Computed values

compound  symmetry  functional  volume per atom [A^3/atom]
NdYS3  Pnma, No. 62  r²SCAN  22.8
La4GeAsN  Cmcm, No. 63  r2SCAN+rVV10  27.0
LaWN3  C2/c, No. 15  r²SCAN  16.6
PbLu2Te4  P2/m, No. 10  r2SCAN+rVV10  34.1